DFT results

r2SCAN+U predicts that FeOsO4 (space group I4_1md) has a hole eff. mass (ab plane) of 1.1 m_e and a m*h,∥c of 1.3 m_e.
r2SCAN+rVV10 gives Br (space group Cmce) a b-axis hole mass mh,b of 1.2 m_e, a m*h,∥c of 1.2 m_e and an effective mass of holes in the a direction of 3.7 m_e.
r2SCAN+rVV10 gives Ca5Sb2Te2 (space group Cmce) a b-axis hole mass mh,b of 0.24 m_e, a m*h,∥c of 0.31 m_e and an effective mass of holes in the a direction of 0.94 m_e.
r2SCAN+rVV10 predicts that K3TaTeSe3 (space group R3m) has a hole eff. mass (ab plane) of 1.7 m_e and a m*h,∥c of 1.2 m_e.
r2SCAN+rVV10 gives C21H44LiN3Si2 (space group P1) an effective mass of holes in a direction inclined at 14° to [111] of 27 m_e.
r2SCAN+rVV10 predicts that NaPdH2F8 (space group P-1) has a hole effective mass along [1−10] of 2.6 m_e and an effective mass of holes in a direction inclined at 5° to [110] of 9.6 m_e.
r2SCAN meta-GGA predicts that Li4ZrS4 (space group C2/m) has a b-axis hole mass mh,b of 0.30 m_e, an out-of-plane hole effective mass (⊥ ab) of 1.5 m_e and an effective mass of holes in the a direction of 3.2 m_e.
r2SCAN+rVV10 predicts that SnP2Se3S3 (space group R3) has a hole eff. mass (ab plane) of 0.57 m_e and a m*h,∥c of 39 m_e.